First-principles data

Q: What does hybrid DFT (HSE06) give for H_i in the interface region of HfO2 on Ga-terminated GaAs(001) (0.1 Å into the amorphous HfO2 from interface 2, the lower cation-terminated (001) face of GaAs against HfO2, bonded to 1 O at charge +1, bonded to 1 Ga + 1 Hf at charge -1, Fermi level at the VBM of GaAs, against H2 molecules) (remark: one site in one model; the H stays a proton, with its electrons on the stack's own atoms; not checked against measurements)?
A: The formation energy (charge 0) is 1.25 eV.

Q: What does RPBE//rev-vdW-DF2 give for PF2(ads) on Rh(100) (remark: the same calculation in rev-vdW-DF2 missed its lab check)?
A: The formation energy (against HF(g), PH3(g) and H2(g)) is -2.19 eV.

Task: estimate the rev-vdW-DF2 result for CH3CHCHCH2(ads) on Ir(100) (remark: this method missed its lab check).
Answer: formation energy (against CH4(g) and H2(g)) 1.72 eV

Q: What does HISS give for interstitial H near the interface of Al2O3 on In0.5Ga0.5As(110) (0.1 Å into the In0.5Ga0.5As from interface 2, the lower (110) face of In0.5Ga0.5As against Al2O3, bonded to 1 As at charge +1, bonded to 1 Ga at charge -1, Fermi level at the VBM of In0.5Ga0.5As, against H2 molecules) (remark: one site in one model; its depth differs with its charge; not checked against measurements)?
A: The formation energy (charge +1) is -0.25 eV.

Q: What does r²SCAN+rVV10//rev-vdW-DF2 give for SiH2CH3 adsorbed on Si-terminated CoSi2(111) precovered with 9.9 Cl per nm² (A = 1.12 nm²) (remark: the same calculation in rev-vdW-DF2 missed its lab check on clean surfaces; the surface itself rearranges; the layer rearranges into a higher form than its reference, and a lower one may exist; an adsorbed state may be short-lived; the layer has a lower arrangement that the search missed; may include a further rebuilding of the surface)?
A: The formation energy (against CH4(g), SiH4(g) and H2(g)) is 1.68 eV and the change in adsorption energy from the clean surface (positive if weaker) is 2.43 eV.

Task: estimate the r²SCAN+rVV10//rev-vdW-DF2 result for Al(N(CH3)2)2Cp adsorbed on Al/Cu-terminated η2-CuAl(001) (axes b < c < a) (remark: the same calculation in rev-vdW-DF2 missed its lab check; an adsorbate's ring lies on the surface, and has nearly left its metal).
Answer: formation energy (against Al(N(CH3)2)2Cp(g)) -3.35 eV and formation energy (against Al(s), CH4(g), NH3(g) and H2(g)) 7.09 eV

Q: What does hybrid DFT (HSE06) give for interstitial H near the interface of SiO2 on Si0.5Ge0.5(001) strained to Si (0.6 Å into the amorphous SiO2 from interface 1, bonded to 1 Si at charge +1, bonded to 1 Si at charge -1, Fermi level at the VBM of Si0.5Ge0.5, against H2 molecules) (remark: one site in one model; includes a wider rearrangement of the stack; not checked against measurements)?
A: The formation energy (charge +1) is -0.06 eV.

Task: estimate the DD-PBE0 result for fluorine substituting for oxygen in amorphous indium gallium zinc oxide (In:Ga:Zn = 1:1:2) (oxygen position formerly bound to zinc at 1.93, 2.01 and 2.11 Å and indium at 2.08 Å, Fermi level at the bottom of the conduction band, relative to half a molecule each of F2 and O2) (remark: a learned potential made the glass; not checked against measurements; one site in one model; includes a lasting rearrangement of the glass).
Answer: formation energy (charge +1) -0.56 eV

Task: estimate the DFT (r2SCAN) result for one C atom replacing Si in the vicinity of the Al2O3/4H-SiC(0001) interface (0.6 Å into the 4H-SiC from interface 2, the C face, (000-1), of 4H-SiC against Al2O3, at a site bonded to 4 C, Fermi level at the VBM of 4H-SiC, against graphite and Si) (remark: one site in one model; includes a wider rearrangement of the stack; not converged with the cell's size; not checked against measurements).
Answer: formation energy (charge -2) 7.32 eV

Task: estimate the optB88-vdW//rev-vdW-DF2 result for Al(C2H5)3I* on Al-terminated D0₂₃ (tI16) ZrAl3(110) (remark: the same calculation in rev-vdW-DF2 missed its lab check).
Answer: formation energy (against Al(s), CH4(g), HI(g) and H2(g)) 1.22 eV

Task: estimate the DFT (r2SCAN) result for Zn on Hf's site near the interface of amorphous HfO2 on amorphous InGaZnO4 (1.3 Å into the amorphous HfO2 from interface 2, at a site bonded to 6 O, Fermi level at the VBM of amorphous InGaZnO4, against hcp Zn and hcp Hf) (remark: one site in one model; includes a wider rearrangement of the stack; not checked against measurements).
Answer: formation energy (charge +2) 7.62 eV, formation energy (charge +1) 8.27 eV and formation energy (charge 0) 9.02 eV

Task: estimate the hybrid DFT (HSE06) result for the Cl_O defect in a-In-Ga-O (In/Ga = 1/1) (O site with d(O–Ga) = 1.83 Å and d(O–In) = 2.09, 2.10 Å in the defect-free cell, ε_F at CBM, μ = ½E(Cl2) and ½E(O2)) (remark: a learned potential made the glass; not checked against measurements; one site in one model; includes a lasting rearrangement of the glass).
Answer: formation energy (charge +1) 1.46 eV

Task: estimate the DFT (r2SCAN) result for fluorine substituting for oxygen in amorphous indium gallium zinc oxide (In:Ga:Zn = 3:1:2) (at an O site originally bonded to Zn at 1.94 Å, Ga at 1.95 Å, Zn at 2.06 Å, In at 2.24 Å, Fermi level at the conduction band minimum, against ½F2 and ½O2) (remark: a learned potential made the glass; not checked against measurements; one site in one model; may include the glass's own relaxation; includes a lasting rearrangement of the glass).
Answer: formation energy (charge +1) -1.62 eV

Q: What does r²SCAN+rVV10//rev-vdW-DF2 give for SiH2CH3 adsorbed on Ru/Si-terminated CsCl-type RuSi(110) precovered with 3.1 PF3 per nm² (A = 0.97 nm²) (remark: the same calculation in rev-vdW-DF2 missed its lab check on clean surfaces)?
A: The formation energy (against CH4(g), SiH4(g) and H2(g)) is -1.06 eV and the change in adsorption energy from the clean surface (positive if weaker) is 0.20 eV.

Task: estimate the optB88-vdW//rev-vdW-DF2 result for CH2 on PF3/Ru(0001) at a precoverage of 2.9 PF3/nm² (A = 1.02 nm²) (remark: the same calculation in rev-vdW-DF2 missed its lab check on clean surfaces).
Answer: formation energy (against CH4(g) and H2(g)) 0.53 eV and change in adsorption energy from the clean surface (positive if weaker) 0.03 eV

Task: estimate the hybrid DFT (HSE06) result for interstitial O near SiO2 on polar GaN faces (6.2 Å into the amorphous SiO2 from interface 1, the Ga face, (0001), of GaN against SiO2, bonded to 1 O + 1 Si at charge +1, bonded to 1 Ga + 1 Si at charge -2, Fermi level at the VBM of GaN, against O2 molecules) (remark: one site in one model; not checked against measurements).
Answer: formation energy (charge 0) 1.72 eV

Task: estimate the hybrid DFT (HSE06) result for an O vacancy holding one H in amorphous SnO2 (mean over 4 sites with 2 Sn around the site, Fermi level at the conduction band minimum, against ½O2 and ½H2) (remark: a learned potential made the glass; not checked against measurements).
Answer: formation energy (charge +1) 2.04 eV

Task: estimate the HISS result for Zn-for-Si substitution near the interface of a-SiO2 capping a-InGaZnO4 (model 2) (5.7 Å into the amorphous SiO2 from interface 2, at a site bonded to 4 O, Fermi level at the VBM of amorphous InGaZnO4, against hcp Zn and Si) (remark: one site in one model; a hybrid's energy for a metal is a doubtful reference; not checked against measurements).
Answer: formation energy (charge -1) 11.61 eV and formation energy (charge -2) 14.00 eV

Task: estimate the optB88-vdW//rev-vdW-DF2 result for atomic H adsorbed on Al-terminated θ-CuAl2(001) precovered with 13.7 H per nm² (A = 1.83 nm²) (remark: the same calculation in rev-vdW-DF2 missed its lab check on clean surfaces; the surface itself rearranges; may include a further rebuilding of the surface).
Answer: formation energy (against H2(g)) -0.15 eV

Task: estimate the hybrid DFT (HSE06) result for Ga_As near the Al2O3/As-terminated GaAs(001) interface (1.5 Å into the GaAs from interface 2, the lower As-terminated (001) face of GaAs against Al2O3, at a site bonded to 1 Al + 1 As + 2 Ga, Fermi level at the VBM of GaAs, against α-Ga and grey As) (remark: one site in one model; includes a wider rearrangement of the stack; not converged with the cell's size; a hybrid's energy for a metal is a doubtful reference; not checked against measurements).
Answer: formation energy (charge +2) 0.46 eV and formation energy (charge +1) 0.81 eV

Task: estimate the RPBE//rev-vdW-DF2 result for Ti(CH3)Cl on Si/Ti-terminated Ti5Si3(0001) (remark: the same calculation in rev-vdW-DF2 missed its lab check; the program warned about an electronic state).
Answer: formation energy (against Ti(s), CH4(g), HCl(g) and H2(g)) -1.76 eV

Task: estimate the RPBE//rev-vdW-DF2 result for Al(CH3) on the Al-precovered (9.8 atoms nm⁻²), Al/Ir-terminated IrAl(110) surface (A = 1.02 nm²) (remark: the same calculation in rev-vdW-DF2 missed its lab check on clean surfaces; an adsorbed state may be short-lived; the search may have missed a lower arrangement of the layer).
Answer: formation energy (against Al(s), CH4(g) and H2(g)) 0.03 eV and change in adsorption energy from the clean surface (positive if weaker) 1.02 eV

Task: estimate the DFT (r2SCAN) result for La on Hf's site near the interface of amorphous HfO2 on amorphous SiO2 (0.4 Å into the amorphous SiO2 from interface 2, at a site bonded to 7 O, Fermi level at the VBM of amorphous HfO2, against double hcp La and hcp Hf) (remark: one site in one model; not checked against measurements).
Answer: formation energy (charge -1) 2.24 eV

Q: What does optB88-vdW//rev-vdW-DF2 give for SiH3 adsorbed on Si-terminated Mo3Si(110) precovered with 6.7 I per nm² (1.35 nm² cell) (remark: the same calculation in rev-vdW-DF2 missed its lab check on clean surfaces)?
A: The formation energy (against SiH4(g) and H2(g)) is 0.23 eV and the change in adsorption energy from the clean surface (positive if weaker) is 1.22 eV.

Task: estimate the HISS result for P_C near the interface of SiO2 with the polar (0001) and (000-1) faces of 4H-SiC (1.2 Å into the 4H-SiC from interface 1, the Si face, (0001), of 4H-SiC against SiO2, at a site bonded to 4 Si, Fermi level at the VBM of 4H-SiC, against black P and graphite) (remark: one site in one model; not checked against measurements).
Answer: formation energy (charge +1) -0.92 eV

Q: What does hybrid DFT (HSE06) give for an Al vacancy near the interface of pseudomorphic Al0.5Ga0.5N on GaN(0001) (6.0 Å into the Al0.5Ga0.5N from interface 2, the N face, (000-1), of GaN against Al0.5Ga0.5N, at a site bonded to 4 N, Fermi level at the VBM of GaN, against fcc Al) (remark: one site in one model; a hybrid's energy for a metal is a doubtful reference; not checked against measurements)?
A: The formation energy (charge 0) is 9.68 eV, the formation energy (charge -1) is 10.88 eV, the formation energy (charge -2) is 12.51 eV and the formation energy (charge -3) is 14.41 eV.

Q: What does HISS give for an Al vacancy near the interface of SiO2 on polar Al0.25Ga0.75N surfaces (5.9 Å into the Al0.25Ga0.75N from interface 1, the metal face, (0001), of Al0.25Ga0.75N against SiO2, at a site bonded to 4 N, Fermi level at the VBM of Al0.25Ga0.75N, against fcc Al) (remark: one site in one model; the defect moves or rebonds away from this site; not converged with the cell's size; an unsure charge correction; a hybrid's energy for a metal is a doubtful reference; not checked against measurements)?
A: The formation energy (charge +3) is 5.94 eV.

Task: estimate the DD-PBE0 result for an interstitial O2 molecule in amorphous Ga-Zn oxide (Ga:Zn = 2:1) (at a site beside a void where it rests at charge 0 as a triplet O2 molecule, with O bonded to no metal, and O bonded to no metal, Fermi level at the conduction band minimum, against O2 gas) (remark: a learned potential made the glass; not checked against measurements, and a related check on crystals missed; without dispersion; one site in one model).
Answer: formation energy (charge 0) 0.76 eV, formation energy (charge -1) -0.68 eV and formation energy (charge -2) -2.45 eV

Q: What does RPBE//rev-vdW-DF2 give for Hf(N(CH3)2)(NH2)Cp adsorbed on Hf/N-terminated HfN(100) (remark: the same calculation in rev-vdW-DF2 missed its lab check)?
A: The formation energy (against Hf(s), CH4(g), NH3(g) and H2(g)) is 6.18 eV.

Task: estimate the rev-vdW-DF2 result for Ni(CH2CHCH2)Cp adsorbed on Ni-terminated δ-Ni2Si(100) (axes b < a < c) precovered with 13.4 Si per nm² (A = 1.05 nm²) (remark: this method missed its lab check on clean surfaces).
Answer: formation energy (against Ni(CH2CHCH2)Cp(g)) -2.26 eV

Task: estimate the optB88-vdW//rev-vdW-DF2 result for CH2C(CH)CH2 on Al/Ru-terminated RuAl(110) (remark: the same calculation in rev-vdW-DF2 missed its lab check).
Answer: formation energy (against CH4(g) and H2(g)) 3.49 eV

Q: What does DFT (r2SCAN) give for near-interface V_O, SiO2 on Si-strained Si0.75Ge0.25(110) (in a-SiO2, 2.4 Å from interface 1, site bonded to 2 Si, E_F at the Si0.75Ge0.25 VBM, referenced to molecular O2) (remark: one site in one model; not checked against measurements)?
A: The formation energy (charge +1) is 8.46 eV and the formation energy (charge 0) is 5.65 eV.